* BaIrSi in Cmce: r2SCAN wavelength at the reflectance minimum 520 nm, reflectance R(λ_dip) 34 %
* Sc₂Pt₂Bi in P4/mbm: r2SCAN σ_abs/V for a small spherical nanoparticle in water at λ = 400–700 nm 17 μm²/μm³, σ_abs/V for a small spherical nanoparticle in water at λ = 700–1350 nm 3.2 μm²/μm³
* HfNi₉Zn₂ in P4/mmm: r2SCAN bulk modulus B0 194 GPa
* C₂₀H₁₂Cl₄N₂O₂ in P1̄: r2SCAN+rVV10 shifted to the HSE06 gap refractive index for 589 nm light polarised at an angle of 23° to the a-axis 1.59, index of refraction at 589 nm along a principal axis tilted 24° from b 1.94, RI at 589 nm (44° from the c axis) 2.15
* CoAsO₄ in I4₁md: GW (G0W0 from r2SCAN) calculated VBM–CBM gap 2.12 eV
* Sc2Si in P-62m: r2SCAN net magnetic moment μ 0.64 μB/atom
* YPtSn3 in I4mm: r2SCAN shortest Pt–Sn bond length 2.57 Å, shortest Y–Pt bond length 3.32 Å
* Cs₂KNbPo₄ in I4̄2m: r2SCAN shifted to the HSE06 gap with spin–orbit coupling long-wavelength index of refraction 2.60, optical dielectric constant 6.76, n at 589 nm 2.70, birefringence in the long-wavelength limit 0.041, optical anisotropy Δn (589 nm) 0.257, direct absorption onset at α = 1 μm⁻¹ 1.12 eV
* ScCuGe in Pnma: r2SCAN per-atom electron population of the occupied Sc(3d) states 1.9, normalized first moment of the occupied Sc 3d projected density of states about EF -2.24 eV, per-atom electron population of the occupied Cu(3d) states 9.7, normalized first moment of the occupied Cu 3d projected density of states about EF -3.60 eV, per-atom electron population of the occupied Ge(4s) states 1.4, normalized first moment of the occupied Ge 4s projected density of states about EF -9.21 eV
* LaCoSi2 in Cmcm: r2SCAN maximum spin moment within an atomic sphere 0.55 μB
* Fe3OF5 in C2/m: r2SCAN+U second-order elastic constant C11 189 GPa, second-order elastic constant C12 66.8 GPa, second-order elastic constant C13 118 GPa, second-order elastic constant C22 202 GPa, second-order elastic constant C23 71.4 GPa, second-order elastic constant C33 197 GPa
* Ir₂PtGe₄ in C2/m: r2SCAN σ_abs/V for a small spherical nanoparticle in water at λ = 400–700 nm 11 μm²/μm³, σ_abs/V for a small spherical nanoparticle in water at λ = 700–1350 nm 5.1 μm²/μm³
* Na₂BaOsO₅ in Immm: r2SCAN shifted to the HSE06 gap na(589 nm) 3.45, refractive index nb at 589 nm 2.48, c-axis refractive index at 589 nm 2.28
* La₃Co₄P₄ in Immm: r2SCAN mean atomic volume 17.1 Å^3/atom
* Y₆AlS₅ in C2/m: r2SCAN σ_abs/V for a small spherical nanoparticle in water at λ = 400–700 nm 29 μm²/μm³, σ_abs/V for a small spherical nanoparticle in water at λ = 700–1350 nm 12 μm²/μm³
* C₁₂H₁₁I₂N₂ORh in P1̄: r2SCAN+rVV10 calculated Eg (direct) 2.06 eV, calculated band gap including spin-orbit coupling 1.88 eV
* La₂ScSn₂ in P4/mbm: r2SCAN net magnetic moment μ 0.11 μB/atom
* C₁₂H₃₂Br₂CoO₁₀ in P1̄: r2SCAN+rVV10 shifted to the HSE06 gap index of refraction at 589 nm along a principal axis tilted 36° from b 1.51, RI at 589 nm (48° from the c axis) 1.54, refractive index for 589 nm light polarised at an angle of 19° to the a-axis 1.56
* La₄ScMg in P4/mmm: r2SCAN R at λ = 450 nm 66 %, R at λ = 550 nm 65 %, R at λ = 633 nm 65 %, R at λ = 650 nm 65 %
* V₃CoNi₂ in P4/mmm: r2SCAN Fermi-level DOS projected onto V 3d orbitals (per eV per V atom) 1.19, Fermi-level DOS projected onto Co 3d orbitals (per eV per Co atom) 0.63, Fermi-level DOS projected onto Ni 3d orbitals (per eV per Ni atom) 0.51
* PbInMoF6 in P-31c: r2SCAN+U electron effective mass m* 1.10 m_0
* Rb₃CuBr₅ in Ibam: r2SCAN+rVV10 magnetization 0.038 T
* scheelite-type BiAsO₄: r2SCAN bulk modulus B0 143 GPa
* Sr₂AlPaO₆ in P2₁/c: r2SCAN DOS effective mass md* of the conduction band 38 m_0, NC (300 K) 6e+21 cm^-3, energy offset of the second conduction band from the first 0.00 eV, hole mass 10 m_0, valence-band density-of-states effective mass 21 m_0, effective density of states in the valence band at room temperature 2.4e+21 cm^-3
* Ba₆Sr₂RhPt in Fm3̄m: r2SCAN mean atomic volume 50.1 Å^3/atom
* C₆H₁₂Cl₄N₂O₂Sn in P1̄: r2SCAN+rVV10 second-order elastic constant C24 0.7 GPa, second-order elastic constant C25 0.5 GPa, second-order elastic constant C26 -1.3 GPa, second-order elastic constant C34 -0.3 GPa, second-order elastic constant C35 -1.8 GPa, second-order elastic constant C36 -2.9 GPa
* Y₃Co₇Ni₂ in R3̄m: r2SCAN on-site magnetic moment m_Ni 0.47 μB
* C₁₂H₁₄O₃ in P1̄: r2SCAN+rVV10 average atomic basin volume of carbon from Bader analysis 8.9 Å3, average atomic basin volume of hydrogen from Bader analysis 6.5 Å3, average atomic basin volume of oxygen from Bader analysis 17.3 Å3
* Sc₅Mg₂Pd₂Ag in P4/mbm: r2SCAN plasma frequency 2.75 eV, RMS Fermi velocity 3.23 ×10⁵ m/s, ρ0λ product 23.4 ×10⁻¹⁶ Ω m², min. plasma freq. 2.28 eV, max. plasma freq. 3.51 eV, product of resistivity and electron mean free path along the most favourable axis 17.8 ×10⁻¹⁶ Ω m²
* Pt₃Si in I4/mcm: r2SCAN Fermi-level DOS projected onto Pt 5d orbitals (per eV per Pt atom) 0.20, Fermi-level DOS projected onto Si 3p orbitals (per eV per Si atom) 0.071
* Hg₂PCl₂ in C2/m: r2SCAN+rVV10 per-atom electron population of the occupied Hg(5d) states 9.9, mercury 5d band centre (filled states only, valence band top at zero) -6.08 eV, per-atom electron population of the occupied P(3p) states 3.8, per-atom electron population of the occupied Cl(3p) states 5.7, chlorine 3p band centre (filled states only, valence band top at zero) -1.93 eV
* TlNpVBr₆ in P3̄1c: r2SCAN+U+rVV10 shifted to the HSE06 gap long-wavelength index of refraction 1.87, optical dielectric constant 3.49, n at 589 nm 1.91, birefringence in the long-wavelength limit 0.039, optical anisotropy Δn (589 nm) 0.045, Abbe number Vd 30